| formula | symmetry | system | theory | remark | result |
|---|---|---|---|---|---|
| silver manganese indium telluride AgMn2InTe4 | I-42m | - | r²SCAN | - | mean spins with what they induce (Mn) 4.87 μB |
| Pa-Cu-Sn compound PaCu2Sn | P6_3/mmc | - | r²SCAN | - | resistivity times mean free path along worst axis 91.8 ×10⁻¹⁶ Ω m² |
| Ca-Y-Ag compound CaYAg10 | Pmmm | - | r²SCAN | - | plasma frequency 5.34 eV; rms Fermi velocity 6.92 ×10⁵ m/s; resistivity times mean free path 13.5 ×10⁻¹⁶ Ω m²; lowest plasma frequency 4.20 eV; highest plasma frequency 6.74 eV; resistivity times mean free path along best axis 9.50 ×10⁻¹⁶ Ω m² |
| Ni-Ga compound Ni3Ga2 | R-3m | - | r²SCAN | - | permittivity at 633 nm (ε1) -4.2; permittivity at 633 nm (ε2) 12 |
| cesium sodium telluride Cs3NaTe2 | Ibam | - | r²SCAN+rVV10 | - | energy of formation -1.2 eV per atom |
| La-Y-Pd compound LaYPd4 | F-43m | - | r²SCAN | - | unscreened plasma energy of free electrons 2.96 eV; lowest plasmon 9.93 eV; plasmonic quality −ε1/ε2 at 633 nm 0.27; sunlight absorbed by an opaque piece 40 %; daylight through a 10 nm film 25 %; mean interband ε2 from 800 to 2500 nm 46 |
| La4PdGa12 | Im-3m | - | r²SCAN | - | electrons per atom (filled shells, La 5d) 2.4; band centre from the Fermi level (filled shells, La 5d) -2.47 eV; electrons per atom (filled shells, La 4f) 0.2; band centre from the Fermi level (filled shells, La 4f) -1.45 eV; electrons per atom (filled shells, Pd 4d) 9.2; band centre from the Fermi level (filled shells, Pd 4d) -3.24 eV |
| V-Rh-Zn compound V2Rh9Zn | P4/mmm | - | r²SCAN | - | mean Bader charge (V) 1.31 e; mean Bader charge (Rh) -0.34 e; mean Bader charge (Zn) 0.49 e |
| Th-Sc compound ThSc2 | R-3m | - | r²SCAN | - | unscreened plasma energy of free electrons 4.43 eV; least unscreened plasma energy over polarisations 3.60 eV; lowest plasmon 13.12 eV; plasmonic quality −ε1/ε2 at 633 nm 0.18; sunlight absorbed by an opaque piece 31 %; daylight through a 10 nm film 14 % |
| lanthanum scandium antimonide La3ScSb2 | Immm | - | r²SCAN+rVV10 | - | colour CIELAB (L*) 68; colour CIELAB (a*) -1; colour CIELAB (b*) -1; colour CIELAB (C*) 1 |
| Ag-Au-Ga compound Ag4AuGa | Amm2 | - | r²SCAN | - | mean Bader basin volume (Ag) 16.9 Å³; mean Bader basin volume (Au) 19.5 Å³; mean Bader basin volume (Ga) 15.7 Å³ |
| HfTaMn2Ir2Al2 | P-4m2 | - | r²SCAN | - | electrons per atom (filled shells, Ir 5d) 8.0; band centre from the Fermi level (filled shells, Ir 5d) -3.86 eV; electrons per atom (filled shells, Al 3p) 2.6; band centre from the Fermi level (filled shells, Al 3p) -3.96 eV |
| CsRbSeS | P3m1 | - | r²SCAN+rVV10 | - | quadrupole coupling size (Rb) 8.89 MHz; highest NQR line (Rb) 4.44 MHz; field gradient Vzz (Se) 63.5 ×10²¹ V/m²; field gradient's asymmetry (Se) 0.00; field gradient Vzz (S) 27.4 ×10²¹ V/m²; field gradient's asymmetry (S) 0.00 |
| gadolinium indium selenide GdInSe2 | R-3m | - | r²SCAN+rVV10 shifted to the HSE06 gap | - | refractive index at long wavelengths 2.94; electronic permittivity 8.65; refractive index at 589 nm 3.48; birefringence at long wavelengths 0.147; birefringence at 589 nm 0.373; onset of direct absorption at 1 per μm 2.06 eV |
| marcasite iron ditelluride | - | Mössbauer signal from 57Fe nuclei | r²SCAN | - | isomer shift against α-iron (Fe) 0.44 mm/s; quadrupole splitting (Fe) -0.42 mm/s; field gradient Vzz (Fe) -2.43 ×10²¹ V/m²; field gradient's asymmetry (Fe) 0.53 |
| platinum zirconium chloride PtZr6Cl15 | Im-3m | - | r²SCAN+rVV10 | - | magnetisation 0.020 T; spin polarisation at Fermi level 68 % |
| calcium platinum nitride Ca6Pt2N | P2_1/c | - | r²SCAN | - | states at the Fermi level 0.45 per eV per atom |
| titanium ruthenium sulfide Ti2RuS4 | C2/m | - | r²SCAN | metallic, and in good metals electrons carry most of the heat | bulk over shear modulus 1.76; longitudinal sound speed 6.63 km/s; transverse sound speed 3.77 km/s; mean sound speed 4.19 km/s; Debye temperature 492 K; minimum lattice thermal conductivity 1.2 W/(m K) |
| Nb-Pd-Ga compound Nb12PdGa3 | Pmmm | - | r²SCAN | - | electrons per atom (filled shells, Nb 4d) 4.2; band centre from the Fermi level (filled shells, Nb 4d) -1.99 eV; electrons per atom (filled shells, Pd 4d) 9.0; band centre from the Fermi level (filled shells, Pd 4d) -4.24 eV; electrons per atom (filled shells, Ga 4s) 1.0; band centre from the Fermi level (filled shells, Ga 4s) -7.12 eV |
| copper magnesium manganese oxide CuMg30MnO32 | P4/mmm | - | r²SCAN+U | - | field gradient Vzz (Cu) -23.6 ×10²¹ V/m²; field gradient's asymmetry (Cu) 0.00; quadrupole coupling size (Cu) 126 MHz; highest NQR line (Cu) 62.9 MHz; field gradient Vzz (Mn) -0.103 ×10²¹ V/m²; field gradient's asymmetry (Mn) 0.00 |
| Cu-Au-Zn compound Cu2Au2Zn | C2/m | - | r²SCAN | - | elastic constant (C11) 179 GPa; elastic constant (C12) 141 GPa; elastic constant (C13) 122 GPa; elastic constant (C22) 175 GPa; elastic constant (C23) 136 GPa; elastic constant (C33) 185 GPa |
| Sr-Ru-Ir-Ga compound SrRu2IrGa4 | R-3m | - | r²SCAN | - | mean Bader basin volume (Sr) 20.0 Å³; mean Bader basin volume (Ru) 20.9 Å³; mean Bader basin volume (Ir) 18.1 Å³; mean Bader basin volume (Ga) 15.7 Å³ |
| Ti-Ni-Pd-Au compound TiNiPdAu | I-4m2 | - | r²SCAN | - | resistivity times mean free path along worst axis 16.4 ×10⁻¹⁶ Ω m² |
| Sc-Zr-Rh compound ScZr5Rh6 | Cmmm | - | r²SCAN | - | mean Bader basin volume (Sc) 10.3 Å³; mean Bader basin volume (Zr) 13.5 Å³; mean Bader basin volume (Rh) 22.0 Å³ |